Calculated properties

Rh (001) coating on LiTaO₃ (10−10) by r2SCAN+rVV10 (remark: this method failed a lab check: a work of adhesion's change between two substrates) -> W_sep 1.47 J/m2, interfacial work of adhesion (bounded above by 2γ of the metal) 1.47 J/m2, contact angle (CA) 121 degrees
film of hexagonal Ta₄AlC₃ (0001) on hexagonal BN (0001) by r2SCAN+rVV10 (remark: this method failed a lab check: work of separation) -> W_sep 0.654 J/m2